Computed values

formula  system  functional  remark  result
gas-phase reaction HfCl(NH2)3 → HfCl(NH2)2 + NH2  -  r2SCAN-D4//PBE0-D3(BJ)  not checked against measurements  bond dissociation enthalpy at 298 K 425.1 kJ/mol
gas-phase reaction SnCl3(NHtBu) → SnCl3 + NHtBu  -  ωB97M(2)//PBE0-D3(BJ)  not checked against measurements  bond dissociation enthalpy at 298 K 293.2 kJ/mol
gas-phase reaction Ru(CO)3 → Ru(CO)2 + CO  -  ωB97M-V//PBE0-D3(BJ)  this method missed its lab check; a ground state's spin is unsure  bond dissociation enthalpy at 298 K 148.7 kJ/mol; ΔG_rxn at 298 K and 1 bar 107 kJ/mol; ΔG_rxn at 500 K and 1 bar 77 kJ/mol; ΔG_rxn at 700 K and 1 bar 47 kJ/mol
gas-phase reaction Si(SiCl3)(NMe2)3 → Si(NMe2)3 + SiCl3  -  PBE0-D3(BJ)  -  bond dissociation enthalpy at 298 K 339.3 kJ/mol; entropy change of the reaction at 298 K and 1 bar 197 J/(mol K)
gas-phase reaction BCl3(PH3) → BCl3 + PH3  -  ωB97M-V//PBE0-D3(BJ)  this method missed its lab check  bond dissociation enthalpy at 298 K 19.5 kJ/mol; ΔG_rxn at 298 K and 1 bar -24 kJ/mol; ΔG_rxn at 500 K and 1 bar -54 kJ/mol; ΔG_rxn at 700 K and 1 bar -82 kJ/mol
the gas-phase reaction AlCl3(PMe3) → AlCl3 + PMe3  -  r2SCAN-D4//PBE0-D3(BJ)  this method missed its lab check  bond dissociation enthalpy at 298 K 156.9 kJ/mol
gas-phase reaction RhCl3 → RhCl2 + Cl  -  ωB97M-V//PBE0-D3(BJ)  not checked against measurements; unsure, as CCSD(T) disagrees; a ground state's spin is unsure  bond dissociation enthalpy at 298 K 190.3 kJ/mol; ΔG_rxn at 298 K and 1 bar 154 kJ/mol; ΔG_rxn at 500 K and 1 bar 129 kJ/mol; ΔG_rxn at 700 K and 1 bar 104 kJ/mol
the gas-phase reaction Ti(OMe)4(C2H4) → Ti(OMe)4 + C2H4  -  PBE0-D3(BJ)  not checked against measurements; a ligand is only loosely held  bond dissociation enthalpy at 298 K 10.6 kJ/mol; entropy change of the reaction at 298 K and 1 bar 110 J/(mol K)
gas-phase reaction Ca(OH)2 → Ca(OH) + OH  -  CCSD(T)//PBE0-D3(BJ)  not checked against measurements  bond dissociation enthalpy at 298 K 456.0 kJ/mol
gas-phase reaction GaMe2Ph → GaMe2 + Ph  -  CCSD(T)//PBE0-D3(BJ)  not checked against measurements  bond dissociation enthalpy at 298 K 371.2 kJ/mol
gas-phase reaction InHEt2 → InHEt + Et  -  ωB97M-V//PBE0-D3(BJ)  not checked against measurements  bond dissociation enthalpy at 298 K 244.9 kJ/mol; ΔG_rxn at 298 K and 1 bar 190 kJ/mol; ΔG_rxn at 500 K and 1 bar 151 kJ/mol; ΔG_rxn at 700 K and 1 bar 112 kJ/mol
the gas-phase reaction TaMeCl4 → TaMeCl3 + Cl  -  ωB97M-V//PBE0-D3(BJ)  -  bond dissociation enthalpy at 298 K 365.1 kJ/mol; ΔG_rxn at 298 K and 1 bar 321 kJ/mol; ΔG_rxn at 500 K and 1 bar 290 kJ/mol; ΔG_rxn at 700 K and 1 bar 260 kJ/mol
the gas-phase reaction SnCl3(OSiH3) → SnCl3 + OSiH3  -  ωB97M-V//PBE0-D3(BJ)  not checked against measurements  bond dissociation enthalpy at 298 K 368.3 kJ/mol; ΔG_rxn at 298 K and 1 bar 320 kJ/mol; ΔG_rxn at 500 K and 1 bar 285 kJ/mol; ΔG_rxn at 700 K and 1 bar 250 kJ/mol
gas-phase reaction La(SiMe3)Cl2 → LaCl2 + SiMe3  -  ωB97M(2)//PBE0-D3(BJ)  not checked against measurements  bond dissociation enthalpy at 298 K 228.0 kJ/mol
gas-phase reaction SiH3(NEt2) → SiH3 + NEt2  -  CCSD(T)//PBE0-D3(BJ)  not checked against measurements  bond dissociation enthalpy at 298 K 369.5 kJ/mol
gas-phase reaction HfF4(PH3) → HfF4 + PH3  -  ωB97M-V//PBE0-D3(BJ)  not checked against measurements  bond dissociation enthalpy at 298 K 39.3 kJ/mol; ΔG_rxn at 298 K and 1 bar 2 kJ/mol; ΔG_rxn at 500 K and 1 bar -24 kJ/mol; ΔG_rxn at 700 K and 1 bar -50 kJ/mol
the gas-phase reaction BCl2(NMe2) → BCl(NMe2) + Cl  -  ωB97M(2)//PBE0-D3(BJ)  not checked against measurements  bond dissociation enthalpy at 298 K 503.6 kJ/mol
the gas-phase reaction WO(NEtMe)4 → WO(NEtMe)3 + NEtMe  -  PBE0-D3(BJ)  not checked against measurements  bond dissociation enthalpy at 298 K 225.5 kJ/mol; entropy change of the reaction at 298 K and 1 bar 249 J/(mol K)
the gas-phase reaction Sc(nPr)Cl2 → ScCl2 + nPr  -  ωB97M(2)//PBE0-D3(BJ)  not checked against measurements  bond dissociation enthalpy at 298 K 287.1 kJ/mol
the gas-phase reaction Ta(NEt)(OMe)3 → Ta(NEt)(OMe)2 + OMe  -  r2SCAN-D4//PBE0-D3(BJ)  not checked against measurements  bond dissociation enthalpy at 298 K 451.1 kJ/mol
gas-phase reaction Mg(iPr-amd)2 → Mg(iPr-amd) + iPr-amd  iPr-amd: N,N'-diisopropylacetamidinato  ωB97M-V//PBE0-D3(BJ)  not checked against measurements  bond dissociation enthalpy at 298 K 451.8 kJ/mol; ΔG_rxn at 298 K and 1 bar 388 kJ/mol; ΔG_rxn at 500 K and 1 bar 341 kJ/mol; ΔG_rxn at 700 K and 1 bar 295 kJ/mol
the gas-phase reaction Mo(nPr)F5 → MoF5 + nPr  -  CCSD(T)//PBE0-D3(BJ)  -  bond dissociation enthalpy at 298 K 118.8 kJ/mol
the gas-phase reaction Si(allyl)H3 → SiH3 + allyl  -  ωB97M-V//PBE0-D3(BJ)  not checked against measurements  bond dissociation enthalpy at 298 K 304.7 kJ/mol; ΔG_rxn at 298 K and 1 bar 260 kJ/mol; ΔG_rxn at 500 K and 1 bar 228 kJ/mol; ΔG_rxn at 700 K and 1 bar 197 kJ/mol
gas-phase reaction AgCl(NCMe) → AgCl + MeCN  NCMe: acetonitrile  r2SCAN-D4//PBE0-D3(BJ)  not checked against measurements  bond dissociation enthalpy at 298 K 128.5 kJ/mol